{"compound": "a Σ11(113) grain boundary in Co with C in hole 1", "method": "DFT (r2SCAN)", "per-defect segregation energy [eV]": -0.68, "grain-boundary energy γGB [J/m2]": -0.52, "grain-boundary free volume [Å]": 0.282, "resistance-area product [fΩ m²]": 0.699}
{"compound": "Σ27(115) copper grain boundary with oxygen replacing the host atom at the spacious site in a cell enlarged by a factor of 3", "method": "DFT (r2SCAN)", "per-defect segregation energy [eV]": -0.0500, "grain-boundary energy γGB [J/m2]": 0.79, "grain-boundary free volume [Å]": 0.562, "resistance-area product [fΩ m²]": 0.379}
{"compound": "O/Pt(1 ML)/Ir(111) (3 L O2 dosed at 250 K)", "method": "the mean of r2SCAN and BEEF-vdW", "differential O adsorption energy at the final coverage [eV]": -0.64, "mean ΔE_ads per adsorbed O atom [eV]": -0.57}
{"compound": "oxygen on a monolayer of Co on Ni on Cu(111) at -1.3% strain", "method": "the mean of r2SCAN and BEEF-vdW", "adsorption energy of oxygen at a coverage of 1/4 ML [eV]": -2.72, "energy cost of switching the first and second atomic layers with O on the surface [eV per atom]": 0.23}
{"compound": "a-Ti0.62(Si,Ge)0.38/Si0.5Ge0.5 contact sample #3 with Si-site As (plane 1, site #1, neighbors 3 × Ti, 2 × Ge, 1 × Si)", "method": "r2SCAN (VASP, unrelaxed, k points: 4)", "impurity segregation energy from the bulk [eV]": -1.35, "change in electron barrier height (ΔΦB,n) [eV]": -0.107}
{"compound": "As_Si in the film at the a-Ti0.62Si0.38/Si interface (sample 1, site 8, neighbors: 6 Ti, 2 Si)", "method": "HSE06 (VASP, unrelaxed, k points: 2)", "impurity segregation energy from the bulk [eV]": -0.76, "change in electron barrier height (ΔΦB,n) [eV]": -0.095}
{"compound": "C-doped a-Ti0.50(Si,Ge)0.50/Si0.5Ge0.5 contact (wide-cell sample 9, dopant on Ge site 5 in plane 2, with 3 Ge and 1 Si neighbors)", "method": "a tunnelling model on r2SCAN (our DFT code, on VASP's structure)", "log10 of the specific contact resistivity in Ω·cm²": -8.77}
{"compound": "Σ3(111) GB in Mo with O segregated to the large-volume substitutional site", "method": "LDA (CP2K, on a learned potential's structure, mesh ang: 28, transmission mesh ang: 130)", "resistance-area product [fΩ m²]": 0.874}
{"compound": "Si-site Ga at the junction of amorphous Ti0.50(Si,Ge)0.50 with Si0.5Ge0.5 (wide sample no. 3, plane 3, site no. 1, local environment: 1 Ge, 3 Si)", "method": "r2SCAN (our DFT code, on VASP's structure)", "impurity segregation energy from the bulk [eV]": -0.24, "change in electron barrier height (ΔΦB,n) [eV]": 0.151}
{"compound": "Σ5(310) GB in Mo with C substituted at the compressed site", "method": "LDA (VASP, on a learned potential's structure)", "per-defect segregation energy [eV]": -2.56}
{"compound": "atomic oxygen on the Co monolayer supported on Ni(111) at a strain of +3%", "method": "RPA (VASP, k points: 12)", "adsorption energy of oxygen at a coverage of 1/4 ML [eV]": -2.44, "differential O adsorption energy from 1/4 to 1/2 ML [eV]": -1.63}
{"compound": "lithium diffusion via the O–Si⁴⁺–O path around site 22 (∠Si–O–Si = 150° and 152°) in Si(001)/SiO2 interface model B with a net charge of +1", "method": "r2SCAN (CP2K, on a learned potential's structure)", "total-energy change for the migration step [eV]": -0.540}
{"compound": "oxygen on W_ML/Os(0001)", "method": "r2SCAN (VASP, four layers)", "adsorption energy of oxygen at a coverage of 1/4 ML [eV]": -4.34, "adsorption-induced work-function shift ΔΦ at θ = 1/4 ML [eV]": -0.32}
{"compound": "Cl-doped Ir Σ7(123) grain boundary (small-volume substitutional site)", "method": "DFT (r2SCAN)", "per-defect segregation energy [eV]": -1.79, "grain-boundary energy γGB [J/m2]": 0.49, "grain-boundary free volume [Å]": 0.978, "resistance-area product [fΩ m²]": 0.752}
{"compound": "substitutional S on Si site 1 of plane 2, with 4 Si nearest neighbors, in sample 14 of an amorphous Ti0.50Si0.50 contact to Si", "method": "HSE06 with spin–orbit coupling", "impurity segregation energy from the bulk [eV]": -2.22, "change in electron barrier height (ΔΦB,n) [eV]": -0.01}
{"compound": "Ge migration along O-Si⁴⁺-O in a-SiO2 under -10.0% strain (model A, around site 9, Si-O-Si angles 123° and 127°)", "method": "hybrid DFT (HSE06)", "E_f (relative to the atom in c-Si) [eV]": 4.55}
{"compound": "the insertion of AlCl into H3Si-Cl", "method": "CCSD(T) at the basis limit", "complex binding energy [kJ/mol]": 11.74, "insertion barrier height [kJ/mol]": 73.33, "reaction energy ΔE [kJ/mol]": -135.54}
{"compound": "substitutional P on Si site 1 (2 Ge and 2 Si neighbors) in layer 3 of the a-Ti0.50(Si,Ge)0.50/Si0.5Ge0.5 interface (sample 2)", "method": "DFT (r2SCAN)", "extra volume due to the impurity atom [Å3]": 0.440, "remaining energy difference once the dopant is removed [eV]": 0.00067, "magnitude of the residual volume change after removing the dopant [Å3]": 0.083}
{"compound": "(10-12) ruthenium grain boundary decorated with an interstitial S atom in void 1 and a substitutional O atom on the dilated lattice site", "method": "r2SCAN (CP2K, on a learned potential's structure, mesh ang: 28, transmission mesh ang: 130)", "resistance-area product [fΩ m²]": 1.137}
{"compound": "O on Os–Ru–Os(0001)", "method": "RPA (GPAW, free layers: 2, k points: 12, layers: 4)", "differential O adsorption energy from 1/2 to 1 ML [eV]": -1.75}
{"compound": "oxygen chemisorbed on a one-atom-thick nickel overlayer on copper on the (0001) face of cobalt at +2 percent strain", "method": "RPA (VASP)", "adsorption energy of oxygen at a coverage of 1/4 ML [eV]": -2.95}
{"compound": "O/Pt(111) (ε = +2%, 10 L O2 dosed at 450 K)", "method": "r2SCAN (VASP)", "differential O adsorption energy at the final coverage [eV]": -1.44, "mean ΔE_ads per adsorbed O atom [eV]": -1.40}
{"compound": "O on Al(111) under -3% strain", "method": "HSE06 (VASP, free layers: 4, k points: 12, layers: 7)", "adsorption energy of oxygen at a coverage of 1/4 ML [eV]": -4.25, "differential O adsorption energy from 1/4 to 1/2 ML [eV]": -4.53, "adsorption-induced work-function shift ΔΦ at θ = 1/4 ML [eV]": -0.02}
{"compound": "oxygen on a monolayer of Ru on Pt(111), after 30 L of O2 at 200 K", "method": "r2SCAN (VASP)", "differential O adsorption energy at the final coverage [eV]": -2.41, "mean ΔE_ads per adsorbed O atom [eV]": -2.88}